DFT results

When Mg on Al's site next to Zr on Al's site in α-Al2O3 (R-3c) (charge -1, spin 1/2, about C1 symmetry, nucleus: Al with 6 O at 1.80 to 2.00 Å, 3.27 Å from the atom with the most spin) is calculated with HSE (remark: the isotropic part lacks core polarization), the isotropic component of the aluminum-27 hyperfine interaction is 15.6 MHz and the ²⁷Al anisotropic hyperfine constant b (A∥ = a + 2b) is 0.78 MHz.
We ran HSE on a Mo substitutional on Al in 2H-aluminum nitride (charge 0, spin 1/2, about Cs symmetry, nucleus: Al with 4 N at 1.87 to 1.89 Å, 3.19 Å from the atom with the most spin, mean of 2 alike) (remark: the ground state is unsure; the isotropic part lacks core polarization) and found that its isotropic component of the aluminum-27 hyperfine interaction is 3.29 MHz and its ²⁷Al anisotropic hyperfine constant b (A∥ = a + 2b) is 0.53 MHz.